Calculated properties

When a free-standing (10-10) nanofilm (thickness 1.2 nm) of Nb1 Si2 [P6222, No. 180] (17 atomic planes, both surfaces truncated at the Si plane 0.66 Å above the next Si plane, current in the [1-210] direction at 300 K) is calculated with PBEsol on rescaled r2SCAN geometries (remark: not checked against measurements), the ballistic conductance per unit width for a Fermi level shift of -0.2 eV is 3.38 G₀/nm, the ballistic conductance per unit width for a Fermi level shift of -0.1 eV is 3.70 G₀/nm, the ballistic conductance per unit width for a Fermi level shift of +0.1 eV is 4.07 G₀/nm and the ballistic conductance per unit width for a Fermi level shift of +0.2 eV is 3.89 G₀/nm. We ran PBEsol on HSE06 geometries on the Ni_i defect in α-Al2O3 (charge +2, spin 1, about S6 symmetry, nucleus: O with 4 Al at 1.85 to 1.99 Å, 4.62 Å from the atom with the most spin, mean of 6 alike) and found that its ¹⁷O A_iso is -0.82 MHz, its anisotropic ¹⁷O hyperfine coupling constant b (A∥ = a + 2b) is -0.38 MHz, its eQV_zz/h at the ¹⁷O nucleus is 2.26 MHz and its net unpaired spin inside the atomic Voronoi polyhedron is 0.004 electrons.